Cl-passivated Si(100)-2×1 (one Cl on every dimer atom) after Cl-to-F exchange at an areal density of 3.4 nm⁻², recoil ejection of SiF from the surface, SiF group with 3 Si–Si bonds to the solid and its Si at 1.93 Å below the outermost atom, launched as a whole along the outward normal, 1.18 nm² surface cell, T = 0 K | HSE06 on r²SCAN geometries (remark: the same calculation in r2SCAN missed its lab check on differences between elements' cohesive energies) | unrelaxed binding energy of SiF (cost of removal as a neutral unit, all atoms fixed) 6.44 eV
amorphous HfO2 with 6.7 OH per nm², then modified (OH replaced by F: 0.8 per nm²), recoil ejection of F from the surface, outermost F atom with 1 F-Hf bond to the surface, recoil along the outward surface normal, 1.19 nm² cell, 0 K | PBEsol on r²SCAN geometries (remark: not checked against measurements; a learned potential made the glass) | single-point removal energy of neutral F with no geometry optimization 7.65 eV
initially bare TiN(100), then modified (added F: 8.4 per nm²), recoil ejection of F from the surface, kick along the outward normal to the F atom, which has 1 F-Ti bond to the surface and is outermost, 0.71 nm² cell at 0 K | PBEsol on r²SCAN geometries (remark: not checked against measurements) | single-point removal energy of neutral F with no geometry optimization 6.04 eV
two-dimensional MoS2 monolayer, recoil ejection of S from the surface, topmost S, bonded to 3 Mo atoms of the slab, initial velocity along the outward normal, 1.40 nm² supercell, T = 0 K | HSE06 on r²SCAN geometries (remark: not checked against measurements) | single-point removal energy of neutral S with no geometry optimization 6.08 eV
(100)-oriented Si0.5Ge0.5 (2×1 reconstruction, starting termination of one H per dimer atom, subsequent HCl uptake of 1.6 nm⁻²), recoil ejection of GeH2 from the surface, kick along the outward normal to the group GeH2 as a whole, which has 1 Ge-Ge and 1 Ge-Si bonds to the surface and whose Ge lies 1.82 Å below the highest atom, 1.22 nm² cell at 0 K | HSE06 on r²SCAN geometries (remark: not checked against measurements) | unrelaxed binding energy of GeH2 (cost of removal as a neutral unit, all atoms fixed) 4.35 eV
bare α-Al2O3(1-102), recoil ejection of Al from the surface, kick along the outward normal to the Al atom, which has 5 Al-O bonds to the surface and lies 0.41 Å below the highest atom, 1.22 nm² cell at 0 K | r2SCAN (remark: not checked against measurements) | single-point removal energy of neutral Al with no geometry optimization 15.87 eV
amorphous SiO2 with 1.4 free OH per nm², recoil ejection of OH from the surface, kick along the outward normal to the group OH as a whole, which has 1 O-Si bond to the surface and whose O lies 0.11 Å below the highest atom, 1.45 nm² cell at 0 K | r2SCAN (remark: not checked against measurements; a learned potential made the glass) | unrelaxed binding energy of OH (cost of removal as a neutral unit, all atoms fixed) 5.85 eV
H-passivated Ge(110) (one H per top-layer Ge), recoil ejection of GeH from the surface, GeH group with 3 Ge–Ge bonds to the solid and its Ge at 1.26 Å below the outermost atom, launched as a whole along the outward normal, 1.36 nm² surface cell, T = 0 K | HSE06 on r²SCAN geometries (remark: the same calculation in r2SCAN missed its lab check on differences between elements' cohesive energies) | unrelaxed binding energy of GeH (cost of removal as a neutral unit, all atoms fixed) 6.17 eV
F- and NH-containing amorphous Si3N4 after atomic rearrangement, recoil ejection of N from the surface, N knocked outward at 0° to the surface normal, starting 1.35 Å below the highest atom, 3 N-Si bonds to the substrate, 1.16 nm² supercell at 0 K | RPBE on r²SCAN geometries (remark: not checked against measurements; a learned potential made the glass) | single-point removal energy of neutral N with no geometry optimization 9.01 eV
clean (100) surface of tungsten, recoil ejection of W from the surface, kick along the outward normal to the W atom, which has 9 W-W bonds to the surface and is outermost, 0.80 nm² cell at 0 K | r²SCAN+rVV10 on r²SCAN geometries (remark: the same calculation in r2SCAN missed its lab check on differences between elements' cohesive energies; r2SCAN probably overstates the slab's magnetism; the free atom's calculated spin isn't the real one's) | single-point removal energy of neutral W with no geometry optimization 8.21 eV
clean (111) surface of aluminum, recoil ejection of Al from the surface, kick along the outward normal to the Al atom, which has 9 Al-Al bonds to the surface and is outermost, 0.83 nm² cell at 0 K | r²SCAN+rVV10 on r²SCAN geometries (remark: the same calculation in r2SCAN missed its lab check on differences between elements' cohesive energies) | single-point removal energy of neutral Al with no geometry optimization 4.36 eV